DFT results

compound & symmetry & system & functional & remark & result \\
\hline
bare copper(111) versus amorphous InGaZnO$_{4}$, OH coverage 6.9 nm⁻² & - & initial uptake of HfCl4 with no inhibitor, precursor gas at 10 Pa & transition-state theory on optB88-vdW//r2SCAN+rVV10 (no better than guessing on published processes) & r2SCAN+rVV10 missed its lab check on sticking probabilities; first steps on ideal surfaces, not a film's selectivity; one patch of a glass that a learned potential made; the limits are for a further step that takes 1 s or no time; the slab has a lower form; this approach missed its lab check on selectivity; uptake on InGaZnO4 may be too high & lower bound on log10 of the ratio of uptake rates, Cu(111) to InGaZnO$_{4}$, at 150 °C -8.1; lower bound on log10 of the ratio of uptake rates, Cu(111) to InGaZnO$_{4}$, at 250 °C -9.6; lower bound on log10 of the ratio of uptake rates, Cu(111) to InGaZnO$_{4}$, at 350 °C -10.6; upper bound on log10 of the uptake-rate ratio, Cu(111) to InGaZnO$_{4}$, at 150 °C 0.0; upper bound on log10 of the uptake-rate ratio, Cu(111) to InGaZnO$_{4}$, at 250 °C 0.0; upper bound on log10 of the uptake-rate ratio, Cu(111) to InGaZnO$_{4}$, at 350 °C 0.0 \\
gas-phase reaction V(OEt)4 → VH(OEt)3 + MeCHO & - & - & PBE0-D3(BJ) & not checked against measurements & single-step enthalpy barrier at 298 K 202.2 kJ/mol; molar entropy of activation for one step at 298 K and 1 bar -8 J/(mol K) \\
monoclinic HfO2 & P21/c & Ir on Hf's site, net spin 1 μB at charge 0 and 0 μB at charge -1 & DD-r2SCAN & the host also self-traps holes; such barriers missed their lab check, and real ones can be far lower & Marcus barrier for hole capture in charge state -1 1.31 eV \\
gas-phase reaction NbCl5 + SiH4 → NbHCl4 + SiH3Cl & - & - & transition-state theory on r2SCAN-D4//PBE0-D3(BJ) & not checked against measurements & log10(k′/s⁻¹), with k′ the pseudo-first-order rate constant at 100 Pa co-reactant and 200 °C -5.1; log10(k′/s⁻¹), with k′ the pseudo-first-order rate constant at 100 Pa co-reactant and 300 °C -3.7; log10(k′/s⁻¹), with k′ the pseudo-first-order rate constant at 100 Pa co-reactant and 400 °C -2.7 \\
a-InGaZnO (In:Ga:Zn = 1:1:2) & - & O atom (bonded to 1 In, 1 Ga and 2 Zn at 1.89 to 2.12 Å), defect-free quenched configuration #6 & DFT-r2SCAN & such values missed their lab check; a learned potential made the glass; the sign means little, as η is near 1 & ¹⁷O quadrupolar coupling constant C_Q 2.69 MHz; electric-field-gradient (EFG) asymmetry η 0.98 \\
surface reaction BHCl$_{2}$_ads → BCl$_{2}$_ads + H_ads on single-crystal Mo(321) & - & - & rev-vdW-DF2 & this method missed its lab check; a reactant or product has no intact minimum & activation energy from the adsorbed reactant 0.59 eV; E$_{TS}$ relative to the gas-phase reactant -1.92 eV \\
the gas-phase reaction AlMeCl2 + HF → AlFCl2 + CH4 & - & - & r2SCAN-D4//PBE0-D3(BJ) & - & molar enthalpy of reaction, Δ_rH_m, at 298 K -166.4 kJ/mol \\
a-InGaZnO (In:Ga:Zn = 1:1:4) & - & O atom (neighbours Ga at 1.87 Å (which has 4 O), Zn at 1.92 Å (4 O), Zn at 2.05 Å (4 O), In at 2.27 Å (6 O); 3.22 Å from the defect) at interstitial H (charge -1; as H on metal; nearest metals Ga at 1.5 Å, In at 2.3 Å, Zn at 2.5 Å, Zn at 2.5 Å and Zn at 3.1 Å) & HSE06 on r2SCAN geometries & such values missed their lab check; a learned potential made the glass; usually not the lowest form at this charge; includes a lasting rearrangement of the glass & ¹⁷O quadrupolar coupling constant C_Q 2.29 MHz; electric-field-gradient (EFG) asymmetry η 0.52 \\
two-atom system of uncharged Mg and Si in free space & - & energetically lowest electronic state obtained & scalar-relativistic r2SCAN & - & energy difference ΔE between the second-lowest and lowest electronic configurations found at a separation of 0.9 Å 0.43 eV; energy difference ΔE between the second-lowest and lowest electronic configurations found at a separation of 1 Å 0.47 eV; energy difference ΔE between the second-lowest and lowest electronic configurations found at a separation of 1.1 Å 0.53 eV; energy difference ΔE between the second-lowest and lowest electronic configurations found at a separation of 1.2 Å 0.64 eV; energy difference ΔE between the second-lowest and lowest electronic configurations found at a separation of 1.3 Å 0.60 eV; energy difference ΔE between the second-lowest and lowest electronic configurations found at a separation of 1.4 Å 0.33 eV \\
gas-phase reaction Ge(NMe2)4 + H2O → Ge(NMe2)3(OH) + HNMe2 & - & - & PBE0-D3(BJ) & not checked against measurements; the barrier from the reactants' complex may be much higher & enthalpy of activation at 298 K (one step, relative to separated reactants) 63.4 kJ/mol; ΔS^‡ of the elementary step at 298 K and 1 bar, vs. separated reactants -152 J/(mol K) \\
bare Ru(0001) & - & reaction Hf(MeCp)2Me(OMe) → Hf(MeCp)2(OMe)* + Me* (Hf(MeCp)2Me(OMe) = methoxo(methyl)bis(methylcyclopentadienyl)hafnium) at a full inhibitor layer of butylphosphonic acid (bound by BuPO3H2 → PC4H10O3* + ½ H2; 5.7 per nm²), 1.57 nm² cell, gas at 10 Pa & transition-state theory on rev-vdW-DF2//r2SCAN+rVV10 & not checked against measurements; a surface atom is drawn up, over an unknown barrier; from a constrained structure, not a true saddle; the reference layer relaxed to a lower form; the top may be a constrained point on the way into the layer; with estimated vibrations & log10 k$_{fwd}$ (k$_{fwd}$ in s⁻¹, adsorbed reactant) at 250 °C -57.2 \\
wurtzite GaN with Mg on 16.7% of the cation sites and Zr on 16.7% of the cation sites & - & (0001) film at +2% biaxial strain, one quasi-random Ga32Mg8Zr8N48 cell, single domain & DFT (LDA) & not checked against measurements & second-order elastic constant C11 264 GPa; second-order elastic constant C12 119 GPa; second-order elastic constant C13 109 GPa; second-order elastic constant C33 200 GPa; second-order elastic constant C44 83 GPa \\
clean RuAl(110) slab & - & O atom (in O3Ru; bonded to Ru) of reacted RuO4 (split into O2Ru (on Al and Ru) and 2 × O (on Al and Ru)), surface coverage 1.00 nm⁻² & PBEsol ΔSCF on r2SCAN+rVV10 geometries & its lab check passed, but had no case like this; other products may be lower & O 1s core-level binding energy relative to E$_{F}$ (calibrated against one experimental peak) 529.47 eV \\
4H-SiC (space group P6₃mc) in which N replaces 2.78% of the C atoms (1.3×10²¹ cm⁻³) & - & periodic neutral impurity centers of 3m symmetry, hexagonal site with a first shell of 4 Si, pristine r2SCAN lattice vectors, non-SOC calculation & DFT-r2SCAN & the same calculation in HSE06 missed its lab check; another form is close in energy, and other methods may prefer it & calculated ΔE$_{g}$ on doping (host-like band edges) 0.017 eV \\
the reaction SiH3Cl* → SiH2Cl* + H* on Si-terminated hexagonal MoSi2(10-11) & - & - & RPBE//rev-vdW-DF2 & the saddle is mainly another motion than the bond's breaking; further bonds break past the saddle; the reactant is unbound in this method, so this means little & activation energy from the adsorbed reactant 0.36 eV \\
dissociation of adsorbed SiFCH$_{3}$ into adsorbed CH$_{3}$ and SiF on the Si-terminated CoSi$_{2}$(111) surface & - & - & rev-vdW-DF2 & not checked against measurements & reaction energy with each species adsorbed separately 0.17 eV \\
alpha-quartz GeO2 & P3121 & B on Ge's site, in its lowest form at each charge & DFT-r2SCAN & not checked against measurements & trap level E$_{t}$ − E$_{v}$ (0/-) 1.15 eV; rate of change with pressure of E$_{T}$ − E$_{V}$ for the (0/-1) level -53 meV/GPa; ∂(E$_{CBM}$ − ε(0/-1))/∂P 95 meV/GPa \\
an isolated pair of neutral Ge and Rh atoms & - & lowest electronic state found, spin-unrestricted & scalar-relativistic r2SCAN & - & net number of unpaired spins at a separation of 0.7 Å 1; net number of unpaired spins at a separation of 0.8 Å 1; net number of unpaired spins at a separation of 0.9 Å 3; net number of unpaired spins at a separation of 1 Å 3; net number of unpaired spins at a separation of 1.1 Å 1; net number of unpaired spins at a separation of 1.2 Å 1 \\
dissociative ionization of gas-phase SbS$_{2}$ by electron impact to give SbS⁺ + S + 2e⁻ & - & - & PBE0-D3(BJ)//ωB97X-D3(BJ) & not checked against measurements & thermodynamic threshold (T = 0 K) 10.37 eV \\
interstitial Cl in non-crystalline Ga-Zn oxide of metal ratio Ga:Zn = 1:2 & - & at a site where it rests at charge -1 as a chloride ion, with Cl bonded to Zn at 2.27 Å, Fermi level at the conduction band minimum, against ½Cl2 & HSE06 (relaxed in HSE06) & a learned potential made the glass; not checked against measurements; one site in one model & E$_{form}$, charge state -1 -1.83 eV \\
amorphous InGaZnO4 of low density (4.75 g/cm³) & - & O atom (bonded to 1 In, 1 Ga and 1 Zn; to 1 In, 1 Ga and 2 Zn without the defect; 2.65 Å from the defect) at an O vacancy holding one H (charge +1; as H on metal; the missing O was bonded to 1 In, 1 Ga and 1 Zn; nearest metals In at 2.0 Å, Zn at 2.0 Å, Ga at 3.4 Å, In at 3.6 Å and Zn at 4.1 Å) & DFT-r2SCAN & such values missed their lab check; a learned potential made the glass; the sign means little, as η is near 1 & ¹⁷O quadrupolar coupling constant C_Q -3.35 MHz; electric-field-gradient (EFG) asymmetry η 0.94 \\
Al$_{2}$O$_{3}$/Al$_{0.25}$Ga$_{0.75}$N(0001) interface & - & Al atom (bonded to 3 N at 1.89 to 1.98 Å and 1 Ga at 2.68 Å; 1.8 Å from the defect's centre; 6.2 Å into the Al0.25Ga0.75N from the interface at the Ga face (0001) of Al0.25Ga0.75N) at an N vacancy (charge -1; 6.1 Å into the Al0.25Ga0.75N from the interface at the N face (000-1) of Al0.25Ga0.75N) in a stack & PBEsol ΔSCF on HSE06 geometries & atoms' shifts narrowly missed their lab check; one small model of the interface; the glass has partly ordered; the frozen core made Al's shifts 12% off in test molecules & Al 2p XPS peak shift towards higher binding energy from the mean peak position inside defect-free Al$_{0.25}$Ga$_{0.75}$N -0.55 eV; Al 2p binding energy shift due to initial-state effects, relative to the line averaged over the Al$_{0.25}$Ga$_{0.75}$N interior before the defect is introduced -0.01 eV; Al 2p final-state shift vs. the average peak position in the interior of the pristine Al$_{0.25}$Ga$_{0.75}$N -0.54 eV \\
gaseous CrBr2⁻ & - & sextet, anion of: chromium dibromide & ωB97X-D3(BJ) & - & zero-point energy correction 0.037 eV \\
O-covered Ni(111) surface (atomic O adlayer) & - & A = 0.85 nm² & r2SCAN+rVV10//rev-vdW-DF2 & not checked against measurements; the surface itself rearranges & ΔE$_{f}$ per adsorbate at 14.2 nm^-2 vs. O$_{2}$(g), mean -1.81 eV \\